compound & symmetry & method & volume [Å³/atom] \\
\hline
ZnS2O7 & P-1, #2 & PBEsol & 14 \\